Simulation summary

VHf3N4 (space group Pm-3m, #221) | HSE (remark: not the ground state; doubtful: it includes the strain energy of another functional's geometry) | energy of mixing from HfN and VN in the Fm-3m structure -156.5 meV/atom
HfV3N4 (space group Pm-3m) | r²SCAN (remark: doubtful: the cell and its end members may not have kept one structure) | energy of mixing from HfN and VN in the Fm-3m structure 66.40 meV/atom